crystal & system & method & remark & barrier height measured from the adsorbed state [eV] \\
\hline
clean (110) surface of molybdenum & reaction MoCl5 → MoCl5* (between the inhibitors) at a full inhibitor layer of butanal (bound by butanal → C4H7O* + ½ H2; 5.9 per nm²), lateral cell area: 1.54 nm² & r2SCAN+rVV10 & not checked against measurements; the adsorbed precursor is ionized, so this holds only at about one per cell; the inhibitors move aside, over an unknown barrier; the top may be a constrained point on the way into the layer & 1.05 \\